Computed values

HSE06-D3(BJ)//r²SCAN+rVV10 predicts that the etch step (*O)2SiF2 + FNO(g) → (*O)SiF3 + *ONO (FNO breaking the Si-O back bond) on α-quartz SiO2(0001) surface with 9.7 geminal OH groups per nm² (supercell cross-section 1.44 nm²) has a theoretical thin-slab bandgap (before the etch step, surface states included) of 7.41 eV, a HOMO level of the slab before the etch step (E_vac = 0) of -9.11 eV, an E_LUMO (slab, before reaction, vs. vacuum) of -1.70 eV and a theoretical thin-slab band gap including surface states with the products adsorbed of 4.79 eV.